Formula; Symmetry; Theory; c44 [GPa]; Isotropic Poisson ratio (VRH); Longitudinal wave velocity of the polycrystalline aggregate [km s⁻¹]; Transverse sound velocity v_t of the polycrystalline aggregate [km s⁻¹]; Debye characteristic temperature from elastic data [K]
RbSrRhF6; P312; PET-MAD-S 1.6 (machine-learned potential); 25.59; 0.361; 4.196; 1.959; 254.1
Zr2PdBi3; P-4m2; PET-MAD-S 1.6 (machine-learned potential); 17.83; 0.344; 3.418; 1.666; 192.4
ordered Hg0.25Cd0.75S0.5Te0.5; P3m1; SevenNet-l3i5 (machine-learned potential); 11.22; 0.362; 3.148; 1.465; 155.9
LiHfPtIn; F-43m; HSE06; 110.7; 0.263; 4.471; 2.535; 327.8